Relaxed structures from a DFT study of an N dangling bond (backed by three Ga) near the interface of HfO2 on GaN(0001)

They can include metastable forms and reference structures, such as a clean host or a free molecule. Learned potentials proposed many of the starting structures, and made any amorphous part.

A reaction's end (Ga75H5Hf36N75O73, charge +1), relaxed in r2SCAN under constraints:
264
Lattice="11.4785 0 0 -0.4415 11.47 0 0.3635 -0.1144 23.3649" pbc="T T T"
N 6.729 0.414 0.087
N 5.771 3.384 0.09
N 2.565 3.976 0.123
N 4.891 6.377 0.119
N 1.84 7.028 0.14
N 10.259 7.863 0.093
N 1 10.251 0.117
N 0.558 1.599 0.234
N 8.933 2.595 0.169
N 10.975 4.724 0.168
N 6.994 8.625 0.207
N 4.165 9.346 0.208
N 8.009 5.637 0.278
N 3.666 0.981 0.358
N 9.314 10.891 0.58
Ga 4.367 4.572 0.726
Ga 0.56 8.428 0.697
Ga 8.816 9.059 0.662
Ga 8.473 0.83 0.844
Ga 10.725 2.921 0.845
Ga 7.53 3.799 0.797
Ga 1.264 5.269 0.802
Ga 9.832 6.112 0.833
Ga 5.843 10.074 0.832
Ga 2.801 10.596 0.763
Ga 5.394 1.629 0.864
Ga 2.253 2.209 0.905
Ga 6.624 6.854 0.947
Ga 3.558 7.606 0.882
Ga -0.347 11.364 0.981
N 4.441 4.582 2.726
N 0.516 8.4 2.706
N 8.881 9.139 2.738
N 8.453 0.78 2.817
N 5.375 1.548 2.801
N 2.269 2.267 2.84
N 10.671 3.017 2.814
N 7.568 3.83 2.772
N 1.355 5.326 2.766
N 9.775 6.111 2.787
N 3.578 7.626 2.814
N 5.821 9.981 2.794
N 2.734 10.674 2.758
N 6.662 6.864 2.852
N -0.363 11.431 2.904
Ga 6.689 0.276 3.443
Ga 3.609 0.984 3.41
Ga 8.892 2.56 3.434
Ga 5.789 3.342 3.402
Ga 2.696 4.071 3.409
Ga 11.086 4.82 3.424
Ga 8.017 5.603 3.438
Ga 4.885 6.34 3.432
Ga 1.801 7.112 3.4
Ga 10.236 7.899 3.382
Ga 7.118 8.672 3.408
Ga 4.055 9.42 3.405
Ga 0.994 10.141 3.425
Ga 9.311 10.92 3.414
Ga 0.51 1.762 3.473
N 6.698 0.244 5.383
N 3.601 0.998 5.36
N 0.496 1.771 5.411
N 8.899 2.538 5.392
N 5.803 3.317 5.356
N 2.703 4.074 5.367
N 11.09 4.828 5.384
N 8.011 5.603 5.387
N 4.909 6.363 5.377
N 1.812 7.121 5.364
N 10.215 7.896 5.354
N 7.132 8.658 5.367
N 4.046 9.411 5.362
N 0.954 10.168 5.38
N 9.328 10.934 5.373
Ga 11.536 -0.026 6.006
Ga 8.462 0.744 6.022
Ga 5.369 1.522 5.979
Ga 2.279 2.279 5.989
Ga 10.66 3.054 6.047
Ga 7.569 3.816 6.007
Ga 4.474 4.582 5.997
Ga 1.377 5.342 6.016
Ga 9.777 6.114 6.019
Ga 6.676 6.878 6.013
Ga 3.58 7.635 6.005
Ga 0.494 8.388 6.021
Ga 8.891 9.157 6.029
Ga 5.806 9.924 6.009
Ga 2.725 10.683 6
N 5.384 1.5 7.914
N 2.279 2.276 7.931
N 4.488 4.579 7.936
N 2.716 10.682 7.945
N 11.535 -0.009 7.956
N 8.466 0.729 7.973
N 10.67 3.054 8.014
N 7.584 3.806 7.954
N 1.379 5.34 7.98
N 9.774 6.111 7.979
N 6.674 6.884 7.971
N 3.577 7.632 7.964
N 0.483 8.39 7.977
N 8.89 9.163 7.985
N 5.803 9.916 7.955
Ga 3.618 1.007 8.542
Ga 5.804 3.282 8.539
Ga 6.69 0.221 8.593
Ga 0.532 1.757 8.605
Ga 8.89 2.51 8.593
Ga 2.728 4.056 8.553
Ga 11.094 4.856 8.647
Ga 7.999 5.603 8.59
Ga 4.903 6.362 8.603
Ga 1.818 7.128 8.615
Ga 7.125 8.668 8.647
Ga 4.042 9.414 8.601
Ga 0.94 10.189 8.569
Ga 9.352 10.934 8.65
Ga 10.193 7.89 8.654
N 6.699 0.204 10.535
N 3.643 1.012 10.462
N 5.811 3.261 10.46
N 2.764 4.042 10.486
N 7.976 5.591 10.536
N 0.934 10.202 10.501
N 0.564 1.768 10.575
N 8.891 2.485 10.561
N 4.878 6.361 10.567
N 1.796 7.123 10.596
N 10.182 7.886 10.61
N 7.115 8.683 10.599
N 4.03 9.42 10.553
N 9.377 10.937 10.612
N 11.102 4.863 10.656
Ga 2.371 2.272 11.132
Ga 10.673 3.033 11.079
Ga 7.545 3.787 11.055
Ga 4.526 4.534 11.128
Ga 1.468 5.282 11.141
Ga 0.465 8.454 11.125
Ga 2.707 10.722 11.082
Ga 8.439 0.67 11.178
Ga 5.397 1.499 11.161
Ga 6.667 6.896 11.156
Ga 3.565 7.66 11.198
Ga 11.579 -0.018 11.261
Ga 9.697 6.124 11.301
Ga 5.768 9.946 11.282
Ga 8.877 9.163 11.359
O 10.6 2.805 12.93
O 7.506 3.668 12.918
O 4.816 4.228 12.95
O 2.073 5.27 12.946
H 8.857 9.253 12.909
O 2.509 11.028 12.863
O 5.382 1.287 12.961
O 2.511 2.391 13.019
O 6.407 6.89 12.996
O 0.624 8.636 12.995
O 0.337 0.08 13.131
O 8.307 0.604 13.1
O 9.23 6.243 13.069
O 3.391 7.869 13.083
O 5.633 9.929 13.14
Hf 8.815 2.467 13.896
Hf 1.532 7.05 13.883
Hf 0.702 1.93 13.981
Hf 6.46 5.096 14.099
Hf 3.937 0.819 14.158
Hf 5.139 8.032 14.191
Hf 3.357 4.35 14.339
Hf 1.239 10.198 14.336
O 4.712 6.026 14.629
Hf 6.889 11.073 14.636
O 11.434 5.981 14.665
O 8.931 4.113 15.04
Hf 9.426 6.198 15.005
O 6.827 8.997 14.969
O 1.908 0.82 15.152
O 1.486 3.415 15.184
O 3.097 10.439 15.163
O 10.461 1.843 15.36
O 4.001 2.531 15.438
O 2.414 5.925 15.417
O 5.576 0.386 15.55
O 7.762 1.711 15.526
O 1.444 8.285 15.471
O 7.432 6.335 15.589
O 6.04 4.096 15.792
O -0.132 10.187 15.804
O 8.555 10.721 15.873
O 4.299 8.365 16.123
O 9.709 7.947 16.22
Hf 0.694 4.949 16.307
Hf 10.706 0.183 16.68
Hf 6.026 2.22 16.7
Hf 7.841 8.824 16.653
O 9.965 5.272 16.838
Hf 9.361 3.139 16.885
Hf 4.2 10.377 16.854
Hf 2.547 2.199 16.991
Hf 2.994 7.102 17.008
O 6.252 10.16 17.12
Hf 0.012 8.597 17.164
O 2.447 4.329 17.315
O 4.653 5.85 17.33
Hf 6.678 5.46 17.433
O 0.854 1.251 17.519
O 0.719 6.587 17.506
O 7.543 3.441 17.6
O 11.359 3.636 17.61
O 3.54 0.491 17.721
O 6.905 7.503 17.924
O 2.077 8.885 17.859
O 9.811 1.452 18.042
O 4.418 2.794 18.105
O 10.643 10.196 18.185
O 6.12 0.902 18.348
O 8.231 9.564 18.665
Hf 3.812 4.684 18.804
Hf 10.391 5.622 18.83
O 8.417 5.785 18.812
O 4.447 9.821 18.844
O 3.04 6.674 19.087
O 10.427 7.645 19.125
Hf 6.41 10.547 19.144
Hf 11.553 2.29 19.178
O 5.857 4.819 19.26
O 2.096 2.871 19.357
Hf 4.356 1.099 19.619
O 10.102 3.747 19.663
Hf 7.95 7.584 19.718
Hf 2.88 8.898 19.706
Hf 9.672 10.497 19.955
O 11.568 0.523 20.163
O 8.353 0.178 20.364
O 6.468 8.913 20.438
O 2.419 10.692 20.385
O 5.731 0.029 20.747
O 5.565 2.482 20.702
O 1.367 7.91 20.845
O 1.265 5.14 20.878
O 3.868 4.687 20.957
O 9.057 8.764 21.009
O 10.015 5.926 21.078
O 4.02 7.903 21.119
Hf 6.158 4.392 21.164
O 6.9 6.445 21.176
O 11.184 9.869 21.243
O 2.942 1.493 21.3
O 11.636 2.788 21.331
O 7.956 3.408 21.306
Hf 10.855 7.835 21.286
Hf 2.108 3.349 21.445
Hf 2.63 6.429 21.429
Hf 7.105 1.31 21.483
Hf 1.478 -0.083 21.58
Hf 9.999 3.97 21.672
H 10.265 0.978 21.884
Hf 5.794 8.007 22.043
H 10.073 0.307 22.168
H 3.981 0.973 22.704
H 8.266 5.759 22.651

A reaction's end (Ga75H5Hf36N75O73, charge +1), relaxed in r2SCAN:
264
Lattice="11.4785 0 0 -0.4415 11.47 0 0.3635 -0.1144 23.3649" pbc="T T T"
N 9.438 11.321 -0.001
N 6.718 0.432 0.07
N 8.952 2.665 0.103
N 5.777 3.41 0.085
N 2.58 4.01 0.112
N 11.003 4.741 0.145
N 4.877 6.397 0.118
N 1.84 7.048 0.141
N 10.267 7.87 0.093
N 1.016 10.263 0.089
N 0.609 1.667 0.181
N 6.995 8.634 0.216
N 4.179 9.361 0.194
N 8.011 5.674 0.28
N 3.675 1.003 0.355
Ga 4.367 4.587 0.727
Ga 0.573 8.444 0.706
Ga 8.424 0.944 0.798
Ga 10.746 2.953 0.833
Ga 7.537 3.828 0.788
Ga 1.278 5.284 0.81
Ga 9.857 6.072 0.837
Ga 8.757 8.745 0.825
Ga 5.84 10.095 0.841
Ga 2.823 10.617 0.755
Ga 5.393 1.656 0.858
Ga 2.277 2.248 0.906
Ga 3.555 7.631 0.888
Ga 6.581 6.832 0.954
Ga -0.235 11.454 0.959
N 8.473 0.775 2.733
N 4.447 4.592 2.726
N 0.52 8.409 2.703
N 8.888 9.145 2.702
N 2.734 10.684 2.746
N 5.387 1.557 2.792
N 2.279 2.276 2.838
N 10.682 3.022 2.797
N 7.577 3.834 2.758
N 1.362 5.335 2.77
N 9.781 6.117 2.785
N 3.583 7.64 2.815
N 5.829 9.992 2.792
N -0.373 11.429 2.842
N 6.665 6.87 2.853
Ga 6.71 0.288 3.43
Ga 3.618 0.994 3.408
Ga 8.907 2.558 3.415
Ga 5.797 3.351 3.4
Ga 2.702 4.077 3.417
Ga 11.095 4.816 3.429
Ga 8.022 5.602 3.443
Ga 4.883 6.348 3.442
Ga 1.806 7.12 3.407
Ga 10.252 7.898 3.404
Ga 7.111 8.68 3.428
Ga 4.056 9.434 3.409
Ga 0.989 10.155 3.422
Ga 9.32 10.939 3.391
Ga 0.512 1.768 3.462
N 9.329 10.933 5.341
N 6.708 0.249 5.366
N 3.608 0.999 5.356
N 0.5 1.767 5.397
N 8.903 2.535 5.371
N 5.808 3.32 5.351
N 2.708 4.076 5.37
N 11.094 4.829 5.384
N 8.016 5.604 5.386
N 4.912 6.366 5.381
N 1.815 7.124 5.366
N 10.219 7.898 5.356
N 7.136 8.66 5.368
N 4.05 9.416 5.362
N 0.955 10.171 5.37
Ga 11.538 -0.025 5.999
Ga 8.467 0.746 6.014
Ga 5.376 1.522 5.974
Ga 2.28 2.276 5.986
Ga 10.663 3.049 6.038
Ga 7.577 3.812 6.002
Ga 4.478 4.582 5.999
Ga 1.38 5.343 6.019
Ga 9.782 6.114 6.023
Ga 6.68 6.88 6.018
Ga 3.583 7.64 6.008
Ga 0.5 8.394 6.024
Ga 8.895 9.163 6.027
Ga 5.81 9.933 6.008
Ga 2.725 10.686 6
N 11.534 -0.012 7.948
N 5.386 1.499 7.91
N 2.28 2.273 7.928
N 7.588 3.803 7.949
N 4.49 4.578 7.938
N 2.717 10.682 7.943
N 8.47 0.726 7.964
N 10.671 3.051 8.007
N 1.381 5.339 7.981
N 9.776 6.109 7.98
N 6.677 6.882 7.973
N 3.579 7.633 7.965
N 0.485 8.389 7.977
N 8.892 9.163 7.98
N 5.804 9.917 7.952
Ga 3.62 1.006 8.54
Ga 5.808 3.279 8.536
Ga 6.693 0.222 8.59
Ga 0.533 1.755 8.601
Ga 8.893 2.507 8.588
Ga 2.729 4.052 8.55
Ga 11.094 4.851 8.644
Ga 8.001 5.599 8.589
Ga 4.905 6.361 8.602
Ga 1.818 7.126 8.614
Ga 7.126 8.669 8.644
Ga 4.045 9.415 8.6
Ga 0.94 10.188 8.567
Ga 9.354 10.933 8.647
Ga 10.194 7.888 8.652
N 6.698 0.203 10.534
N 3.643 1.01 10.461
N 5.813 3.257 10.459
N 2.764 4.037 10.485
N 7.976 5.587 10.535
N 0.933 10.198 10.5
N 0.564 1.765 10.575
N 8.891 2.481 10.559
N 4.877 6.358 10.566
N 1.794 7.117 10.595
N 10.181 7.882 10.609
N 7.115 8.681 10.597
N 4.029 9.417 10.553
N 9.376 10.934 10.61
N 11.1 4.857 10.655
Ga 2.371 2.268 11.132
Ga 10.671 3.028 11.079
Ga 7.546 3.783 11.053
Ga 4.526 4.53 11.123
Ga 1.466 5.276 11.136
Ga 6.667 6.894 11.149
Ga 0.463 8.449 11.122
Ga 2.706 10.72 11.079
Ga 8.438 0.667 11.177
Ga 5.395 1.496 11.161
Ga 3.562 7.658 11.193
Ga 11.577 -0.022 11.257
Ga 9.697 6.12 11.299
Ga 5.767 9.943 11.278
Ga 8.876 9.16 11.358
O 10.592 2.797 12.932
O 7.503 3.662 12.918
O 4.811 4.217 12.947
O 2.063 5.255 12.945
H 8.857 9.248 12.908
O 2.5 11.028 12.861
O 5.369 1.285 12.963
O 2.508 2.388 13.026
O 6.407 6.886 12.991
O 0.62 8.623 12.995
O 0.331 0.073 13.129
O 8.3 0.597 13.103
O 9.234 6.229 13.07
O 3.382 7.861 13.079
O 5.627 9.925 13.137
Hf 8.807 2.459 13.898
Hf 1.527 7.034 13.88
Hf 0.695 1.922 13.982
Hf 6.448 5.091 14.09
Hf 3.926 0.818 14.161
Hf 5.134 8.027 14.177
Hf 3.349 4.332 14.333
Hf 1.233 10.188 14.326
O 4.703 6.02 14.619
Hf 6.885 11.063 14.639
O 11.431 5.97 14.675
O 8.929 4.098 15.049
Hf 9.424 6.176 15.005
O 6.823 8.985 14.96
O 1.884 0.805 15.161
O 1.481 3.397 15.199
O 3.088 10.431 15.159
O 10.459 1.828 15.363
O 2.408 5.899 15.419
O 5.568 0.381 15.546
O 7.759 1.7 15.534
O 3.985 2.524 15.453
O 1.45 8.267 15.47
O 7.429 6.332 15.589
O 6.037 4.085 15.781
O -0.147 10.157 15.787
O 8.554 10.699 15.87
O 4.301 8.358 16.11
O 9.702 7.927 16.228
Hf 0.688 4.933 16.319
Hf 7.83 8.801 16.642
Hf 10.707 0.166 16.663
Hf 6.008 2.212 16.695
O 9.965 5.247 16.845
Hf 4.194 10.368 16.844
Hf 9.348 3.116 16.896
Hf 2.519 2.191 17.019
Hf 2.996 7.097 16.987
Hf 0.011 8.581 17.149
O 6.25 10.159 17.106
O 4.648 5.833 17.31
O 2.423 4.323 17.351
Hf 6.675 5.45 17.422
O 0.709 6.578 17.51
O 0.843 1.199 17.557
O 7.53 3.435 17.598
O 11.363 3.601 17.613
O 3.546 0.486 17.705
O 2.078 8.88 17.842
O 6.888 7.497 17.928
O 9.795 1.414 18.038
O 4.407 2.794 18.109
O 10.664 10.187 18.184
O 6.126 0.903 18.348
O 8.223 9.55 18.654
Hf 3.812 4.696 18.8
Hf 10.38 5.597 18.832
O 8.41 5.787 18.808
O 4.456 9.789 18.83
O 3.06 6.69 19.067
O 10.417 7.631 19.136
Hf 6.401 10.546 19.131
Hf 11.512 2.255 19.189
O 5.857 4.823 19.247
O 2.084 2.772 19.354
Hf 4.331 1.107 19.61
O 10.044 3.715 19.627
Hf 7.94 7.577 19.717
Hf 2.878 8.876 19.684
Hf 9.671 10.457 19.932
O 11.413 0.555 20.332
O 2.396 10.696 20.31
O 8.378 0.153 20.415
O 6.471 8.921 20.442
O 5.72 0.022 20.724
O 5.535 2.478 20.699
O 1.323 5.122 20.809
O 1.382 7.877 20.842
O 3.889 4.679 20.952
O 9.059 8.752 21.025
Hf 6.14 4.386 21.149
O 10.024 5.896 21.073
O 4.023 7.889 21.11
O 6.892 6.449 21.18
O 11.224 9.819 21.174
O 2.948 1.466 21.306
O 11.619 2.842 21.296
O 7.92 3.388 21.261
Hf 10.868 7.801 21.252
Hf 2.088 3.319 21.45
Hf 2.65 6.407 21.441
Hf 7.09 1.309 21.456
Hf 1.048 11.361 21.556
Hf 9.958 3.93 21.655
Hf 5.779 8.019 22.032
H 10.447 0.398 22.606
H 3.977 0.996 22.701
H 8.275 5.791 22.65
H 9.538 10.373 22.834

A reaction's end (Ga75H5Hf36N75O73, charge +1), relaxed in r2SCAN:
264
Lattice="11.4785 0 0 -0.4415 11.47 0 0.3635 -0.1144 23.3649" pbc="T T T"
N 5.828 3.358 0.013
N 6.675 0.334 0.121
N 2.567 3.943 0.099
N 4.874 6.375 0.135
N 1.817 7.009 0.117
N 10.236 7.851 0.108
N 0.977 10.243 0.097
N 0.553 1.569 0.173
N 10.949 4.71 0.162
N 6.975 8.614 0.217
N 4.132 9.315 0.224
N 8.897 2.468 0.286
N 7.997 5.639 0.334
N 3.666 0.961 0.362
N 9.303 10.879 0.353
Ga 4.385 4.553 0.672
Ga 0.548 8.415 0.712
Ga 10.746 2.893 0.826
Ga 7.533 3.807 0.819
Ga 1.269 5.25 0.792
Ga 8.79 9.037 0.754
Ga 2.773 10.576 0.767
Ga 8.415 0.686 0.902
Ga 5.387 1.613 0.879
Ga 2.239 2.178 0.898
Ga 9.814 6.102 0.876
Ga 3.52 7.573 0.899
Ga 5.796 10.007 0.892
Ga 6.608 6.852 0.963
Ga -0.354 11.354 0.985
N 4.444 4.542 2.689
N 0.502 8.371 2.71
N 8.866 9.103 2.745
N 8.444 0.714 2.819
N 5.372 1.521 2.802
N 2.254 2.233 2.827
N 10.661 2.977 2.78
N 7.571 3.788 2.77
N 1.348 5.291 2.752
N 9.774 6.077 2.808
N 3.559 7.591 2.824
N 5.805 9.94 2.83
N 2.717 10.644 2.76
N 6.652 6.832 2.866
N -0.392 11.391 2.883
Ga 3.595 0.955 3.41
Ga 8.892 2.505 3.435
Ga 5.785 3.314 3.408
Ga 2.696 4.036 3.393
Ga 11.082 4.773 3.425
Ga 4.874 6.304 3.429
Ga 1.782 7.079 3.41
Ga 10.219 7.874 3.406
Ga 7.117 8.635 3.445
Ga 4.031 9.386 3.423
Ga 0.97 10.119 3.433
Ga 9.306 10.87 3.448
Ga 6.678 0.237 3.468
Ga 0.492 1.722 3.469
Ga 8.009 5.568 3.451
N 6.688 0.215 5.395
N 3.595 0.969 5.358
N 0.488 1.74 5.404
N 8.894 2.504 5.386
N 5.798 3.29 5.354
N 2.701 4.045 5.353
N 11.086 4.793 5.381
N 8.006 5.572 5.394
N 4.901 6.331 5.375
N 1.802 7.089 5.369
N 10.209 7.865 5.369
N 7.124 8.627 5.391
N 4.035 9.38 5.374
N 0.944 10.138 5.384
N 9.32 10.9 5.39
Ga 8.454 0.713 6.029
Ga 5.361 1.494 5.982
Ga 2.269 2.251 5.982
Ga 10.654 3.021 6.047
Ga 7.568 3.784 6.009
Ga 4.466 4.553 5.996
Ga 1.372 5.309 6.015
Ga 9.776 6.083 6.023
Ga 6.668 6.847 6.022
Ga 3.571 7.603 6.008
Ga 0.487 8.361 6.031
Ga 8.885 9.124 6.047
Ga 5.796 9.895 6.021
Ga 2.713 10.654 6.002
Ga 11.089 11.416 6.012
N 5.38 1.479 7.915
N 2.275 2.255 7.927
N 4.483 4.557 7.935
N 2.711 10.658 7.945
N 11.53 -0.032 7.961
N 8.462 0.705 7.977
N 10.665 3.034 8.016
N 7.58 3.782 7.955
N 1.377 5.316 7.98
N 9.773 6.086 7.984
N 6.67 6.858 7.98
N 3.573 7.608 7.968
N 0.48 8.365 7.987
N 8.887 9.138 7.999
N 5.797 9.894 7.964
Ga 3.615 0.982 8.531
Ga 5.798 3.261 8.536
Ga 6.685 0.2 8.594
Ga 0.528 1.737 8.598
Ga 8.886 2.486 8.591
Ga 2.726 4.034 8.552
Ga 11.094 4.835 8.649
Ga 7.999 5.579 8.59
Ga 4.9 6.338 8.603
Ga 1.814 7.104 8.616
Ga 4.038 9.392 8.602
Ga 0.936 10.167 8.569
Ga 10.19 7.864 8.661
Ga 7.12 8.647 8.651
Ga 9.347 10.912 8.653
N 3.646 0.988 10.448
N 6.697 0.19 10.538
N 5.806 3.246 10.457
N 2.768 4.026 10.488
N 7.979 5.575 10.539
N 0.932 10.186 10.502
N 0.56 1.758 10.571
N 8.888 2.467 10.56
N 4.878 6.345 10.568
N 1.796 7.108 10.6
N 10.18 7.867 10.622
N 7.113 8.671 10.604
N 4.029 9.405 10.556
N 9.372 10.922 10.618
N 11.108 4.854 10.663
Ga 7.541 3.77 11.043
Ga 5.393 1.484 11.149
Ga 2.376 2.248 11.102
Ga 10.667 3.025 11.064
Ga 4.529 4.521 11.134
Ga 6.668 6.883 11.143
Ga 0.463 8.438 11.122
Ga 2.705 10.706 11.078
Ga 11.575 -0.029 11.247
Ga 8.435 0.654 11.181
Ga 1.479 5.269 11.154
Ga 3.567 7.646 11.191
Ga 9.697 6.107 11.309
Ga 5.766 9.934 11.283
Ga 8.874 9.148 11.366
O 10.584 2.834 12.92
O 7.51 3.661 12.906
O 2.139 5.29 12.944
H 8.862 9.24 12.915
O 2.51 11.023 12.861
O 5.372 1.3 12.953
O 2.538 2.334 12.984
O 4.862 4.253 12.957
O 6.43 6.891 12.987
O 0.629 8.635 12.994
O 0.341 0.099 13.115
O 8.294 0.599 13.114
O 9.219 6.225 13.088
O 3.404 7.876 13.077
O 5.634 9.937 13.146
Hf 0.712 1.97 13.926
Hf 8.81 2.454 13.885
Hf 1.562 7.059 13.881
Hf 3.913 0.871 14.135
Hf 6.529 5.118 14.084
Hf 5.15 8.039 14.177
Hf 1.217 10.213 14.304
Hf 3.434 4.395 14.367
O 11.469 5.972 14.645
O 4.772 6.054 14.646
Hf 6.88 11.056 14.658
O 6.846 8.972 14.95
O 8.883 4.134 15.029
Hf 9.478 6.16 15.006
O 1.56 3.483 15.065
O 1.83 0.878 15.181
O 3.039 10.517 15.175
O 10.435 1.837 15.303
O 2.457 5.967 15.429
O 5.567 0.428 15.526
O 7.778 1.729 15.55
O 3.985 2.551 15.461
O 1.464 8.308 15.469
O 7.485 6.369 15.627
O 11.295 10.173 15.742
O 6.032 4.124 15.778
O 8.545 10.69 15.873
O 4.271 8.421 16.082
Hf 0.753 4.921 16.292
O 9.717 7.881 16.287
Hf 10.709 0.19 16.622
Hf 7.833 8.78 16.638
Hf 6.028 2.257 16.674
O 10.12 5.14 16.827
Hf 4.175 10.432 16.814
Hf 9.396 3.127 16.852
Hf 2.404 2.219 16.967
Hf 2.977 7.177 17.002
O 6.232 10.188 17.049
Hf 0.019 8.666 17.168
O 0.138 3.284 17.262
O 2.477 4.368 17.336
O 4.669 5.943 17.334
Hf 6.688 5.503 17.416
O 0.686 6.605 17.482
O 0.897 0.998 17.612
O 7.575 3.487 17.588
O 3.541 0.56 17.69
O 6.803 7.563 17.939
O 2.034 8.925 17.869
O 9.81 1.475 18.033
O 4.494 2.87 18.104
O 10.559 10.258 18.125
O 6.086 0.891 18.344
O 8.151 9.567 18.645
O 8.433 5.942 18.677
Hf 10.401 5.949 18.699
Hf 3.881 4.758 18.767
O 4.413 9.766 18.774
Hf 11.578 2.239 19.09
O 2.973 6.696 19.086
O 10.574 7.92 19.075
Hf 6.329 10.511 19.078
O 2.183 2.693 19.271
O 5.917 4.883 19.29
O 10.498 4.028 19.405
Hf 4.298 1.261 19.505
Hf 2.832 8.969 19.724
Hf 7.835 7.629 19.758
Hf 9.615 10.498 19.89
O 11.367 0.576 20.248
O 2.255 10.732 20.334
O 8.285 0.122 20.408
O 6.377 8.931 20.468
O 5.562 -0.023 20.713
O 5.746 2.516 20.654
O 1.312 7.954 20.83
O 3.662 4.707 20.855
O 9.968 6.168 20.872
O 8.998 8.801 20.974
Hf 6.524 4.348 21.131
O 1.036 5.157 21.107
O 3.945 7.925 21.145
O 0.257 2.761 21.225
O 6.901 6.467 21.21
O 3.02 1.507 21.327
O 8.375 3.72 21.314
Hf 10.831 7.969 21.335
O 11.084 9.97 21.305
Hf 2.199 3.327 21.421
Hf 2.539 6.449 21.372
Hf 6.926 1.067 21.501
Hf 10.467 4.311 21.46
Hf 1.391 0.013 21.595
Hf 5.718 8 22.089
H 9.224 2.306 22.632
H 3.969 0.945 22.707
H 8.31 5.699 22.694
H 9.739 10.771 22.704
